Calculated properties

Q: What does r2SCAN+rVV10 give for Ti2NbAu (P4_2/mmc)?
A: The spin polarisation of the current, negative for the minority spin is 0.0 %.

Task: estimate the anisotropic Eliashberg theory in PBEsol result for Y2BeGe2 (P4/mbm).
Answer: superconducting temperature by anisotropic Eliashberg theory 0.2 K

Q: What does hybrid DFT (HSE06) give for LiCuS (Cmme)?
A: The net magnetic moment is 0.0 μB per atom.

Task: estimate the hybrid DFT (HSE06) result for SrClF (P-62m).
Answer: theoretical band gap 7.3 eV

Task: estimate the r2SCAN+rVV10 result for austinite CaZn(AsO4)(OH).
Answer: formation energy -2.0 eV per atom

Task: estimate the r2SCAN+rVV10 result for NaNbO3 (R3c).
Answer: change of the mean refractive index with pressure 6.11 10⁻³ per GPa, largest stress-optic coefficient 48 per TPa, largest acousto-optic figure of merit for longitudinal sound 10.88 10⁻¹⁵ s³/kg and largest Brillouin figure n⁷p²/ρv 886.2 10⁻⁹ m² s/kg

Q: What does DFT (r2SCAN) give for MoSI (F-43m)?
A: The volume is 24 Å³ per atom.

Q: What does vdW-DF-cx give for KTh2Te6 (I4/mmm)?
A: The formation energy is -1.0 eV per atom.

Q: What does r2SCAN+rVV10 give for CsAsS2O8 (P1)?
A: The density is 3.35 g/cm³, the energy above competing phases is 15 meV/atom and the cohesive energy is 4.28 eV/atom.

Q: What does DFT (r2SCAN) give for NaAu(IO3)4 (P1)?
A: The density is 5.40 g/cm³, the energy above competing phases is 7 meV/atom and the cohesive energy is 2.85 eV/atom.

Task: estimate the HSE06 with spin-orbit coupling result for SbPoI (P3m1).
Answer: share of the conduction edge's spins on one axis in HSE06 50 %, spin splitting at the conduction edge in HSE06 190 meV, band gap with spin-orbit coupling in HSE06 0.19 eV, share of the valence edge's spins on one axis in HSE06 50 %, spin splitting at the valence edge in HSE06 385 meV and Rashba coefficient of the conduction edge in HSE06 1.48 eV Å

Q: What does DD-r2SCANH with spin-orbit coupling give for KY2CuS4 (Cmcm)?
A: The theoretical band gap is 2.2 eV.

When CaCd2As2 (P-3m1) is measured, the density is 5.74 g/cm³ (CaAl2Si2 type, X-ray density, X-ray diffraction).
Q: What does r2SCAN+rVV10 give for CaCd2As2 (P-3m1)?
A: The density is 5.78 g/cm³, the energy above competing phases is -87 meV/atom and the cohesive energy is 2.94 eV/atom.

Task: estimate the hybrid DFT (HSE06) result for ScSnO(BO3) (Pnma).
Answer: theoretical band gap 3.9 eV

Q: What does DFT (r2SCAN) give for CH2N2 (Fdd2) (remark: without LO-TO splitting)?
A: The highest zone-center phonon frequency is 3440 cm⁻¹.

Q: What does hybrid DFT (HSE06) give for Nd2Ti4O11 (C2/c) (remark: 4f levels left out)?
A: The theoretical band gap is 4.9 eV.

Task: estimate the DFT (r2SCAN) result for ThPaW2B4 (Pmn21) (remark: the magnetic order is undecided).
Answer: net magnetic moment 0.0 μB per atom

Task: estimate the DFT (r2SCAN) result for BaPtZn2 (Cmcm).
Answer: plasma energy in r2SCAN 4.18 eV, resistivity at 300 K of a square wire 8 nm wide in r2SCAN 34.1 μΩ cm, phonon-limited resistivity at 77 K by Ziman's formula in r2SCAN 6.72 μΩ cm, rise of the phonon-limited resistivity with temperature at 300 K in r2SCAN 0.344 % per K, Drude lifetime of the electrons at 300 K in r2SCAN 8.8 fs and ratio of the highest to the lowest resistivity by direction 2.89

Task: estimate the optB86b-vdW result for K2CaH2I2 (I4/mmm).
Answer: density 3.15 g/cm³ and energy above competing phases 125 meV/atom

Task: estimate the r2SCAN+rVV10 result for Y4CdTe3 (Pm-3m).
Answer: formation energy -1.2 eV per atom

Task: estimate the DFT (r2SCAN) result for LuNbCo2Ge4 (Immm).
Answer: net magnetic moment 0.0 μB per atom

Q: What does DFT (r2SCAN) give for TlPaOCl4 (C2/m)?
A: The electronic permittivity by r2SCAN is 3.80.

In the lab, OsSi2 (Cmce) shows a formation enthalpy of -24.6 kcal/mol, or -0.356 eV/atom (298 K).
Task: estimate the DFT (r2SCAN) result for OsSi2 (I4/mmm) (spin-unpolarized).
Answer: formation energy 0.1 eV per atom

Task: estimate the G0W0 with spin-orbit coupling result for CsBeH3 (Pmmn).
Answer: theoretical band gap 6.0 eV

Task: estimate the DFT (r2SCAN) result for ordered Na0.5Li1.5ZrN2 (P3m1).
Answer: static dielectric constant 36

Q: What does PBE, from the optical spectrum give for SrTl3 (Pm-3m) (wavelength: 633, thickness: 10)?
A: The plasma energy of the free electrons is 6.85 eV.

Q: What does r2SCAN+rVV10 give for TlHBr2 (I4/mcm)?
A: The volume is 27 Å³ per atom.

Task: estimate the RPBE against the same structure result for CaCdSn (P-62m) (compare: structure).
Answer: energy in RPBE above the lower structure in its try's report 4 meV per atom

Task: estimate the DFT (r2SCAN) result for TlPb2Nb3O10 (Pmc2_1).
Answer: mean electron effective mass 0.66 electron masses

Q: What does r2SCAN+rVV10 give for Tl2SnCl6 (Fm-3m)?
A: The mean electron effective mass is 0.45 electron masses.

Q: What does DFT (PBEsol) give for TaRh (P4/mmm)?
A: The volume is 15 Å³ per atom.

Task: estimate the DFT (r2SCAN) result for LaOsH6 (R-3m).
Answer: formation energy -0.2 eV per atom